## Al₂CaSi₂, (112̄0) slab, about 8 Å thick, with Sr for the outermost Ca
optB88-vdW results
E_vac − E_CBM: 3.34 eV

## chalcopyrite Sb₂SnZn, (110) slab, 4.4 Å film
r2SCAN meta-GGA results
E_vac − E_CBM: 4.31 eV

## Al₂Cl₃Ga₂P₃, (100) slab, about 10 Å thick (on the ordered crystal's own axes), with Sb for the outermost P
GGA-PBE results
E_vac − E_CBM: 3.70 eV

## orthorhombic Al₅As₂P₃ (Imm2, orthorhombic), (010) slab, 9.8 Å film
RPBE results
E_vac − E_CBM: 4.55 eV

## TaNbO5 (P21/m), (010) surface, 3.8 Å film
GGA-PBE results
E_vac − E_CBM: 3.91 eV

## rhombohedral Cl₃Cs₂I₃Pt (R3m, rhombohedral), (112̄0) slab, 8.0 Å film
GGA-PBEsol results
E_vac − E_CBM: 4.45 eV

## cubic NSc, (001) slab, 11.3 Å film
PBE0 results
E_vac − E_CBM: 2.70 eV

## In2AlGa3Se4S2, sheet
r2SCAN meta-GGA results
remark: doubtful
E_vac − E_CBM: 3.76 eV

## m-O₂Zr, (001) slab, 7.8 Å film
GGA-PBE results
E_vac − E_CBM: 3.04 eV
experiment: O2Zr (phase not stated): electron affinity = 2.4 eV

## wurtzite GaP, (112̄0) slab, 9.6 Å film
HSE06@PBE results
E_vac − E_CBM: 3.64 eV
experiment: GaP (F-43m): electron affinity = 4 eV (300 K)

## GeSb2Se2Te2, sheet
GGA-PBEsol results
remark: doubtful
E_vac − E_CBM: 5.02 eV

## orthorhombic CaH₄Sr (Pmn2₁, orthorhombic), (100) slab, 7.5 Å film
optB88-vdW results
E_vac − E_CBM: 1.09 eV

## Al₃AsP₂, (100) slab, about 8 Å thick ({110} on the underlying cubic axes)
GGA-PBE results
E_vac − E_CBM: 4.24 eV

## monoclinic Pt₄S₃Se₄Te (Pm, monoclinic), 2D form, 1 layer
PBE+D3(BJ) results
remark: doubtful
E_vac − E_CBM: 4.39 eV

## orthorhombic CdO₄Sn₃ (Amm2, orthorhombic), 2D form, 1 layer
DFT-LDA results
remark: doubtful
E_vac − E_CBM: 4.03 eV

## trigonal AlGaP₂ (P3m1, trigonal), (112̄0) slab, 5.8 Å film
HSE06@PBE results
E_vac − E_CBM: 4.32 eV

## trigonal CdMgS₄Zn₂ (P3m1, trigonal), (112̄0) slab, 9.8 Å film
HSE06@PBE results
E_vac − E_CBM: 3.35 eV

## AlAs, (110) film, about 10 Å thick, with P for the outermost As
GGA-PBE results
E_vac − E_CBM: 4.59 eV

## rhombohedral Al₂SeTe (R3m, rhombohedral), 2D form, 3 layers
HSE06@PBE results
remark: doubtful
E_vac − E_CBM: 3.94 eV

## trigonal SSeZn₂ (P3m1, trigonal), (112̄0) slab, 3.9 Å film
RPBE results
E_vac − E_CBM: 3.12 eV

## hexagonal CSi (P6₃/mmc, hexagonal), (101̄0) slab, 5.0 Å film
GGA-PBE results
E_vac − E_CBM: 5.77 eV
experiment: CSi (4H, P63mc): electron affinity = 3.8 eV (approximate value)

## GeSb2S2Te2, neutral S-on-Te antisite (next to 3 Sb) in a sheet, 28-atom cell
GGA-PBE results
remark: doubtful
E_vac − E_CBM: 5.05 eV

## monoclinic O₄TiZr (Pc, monoclinic), (010) slab, 9.9 Å film
GGA-PBEsol results
E_vac − E_CBM: 3.97 eV

## rhombohedral Cl₂KRb (R3̄m, rhombohedral), (112̄0) slab, 6.8 Å film
PBE0@PBE results
E_vac − E_CBM: 0.93 eV